Computed values

r²SCAN+rVV10 run on Ca4LaAsSe4 [I4/m], (110) surface finished: surface energy per unit area = 0.74 J/m^2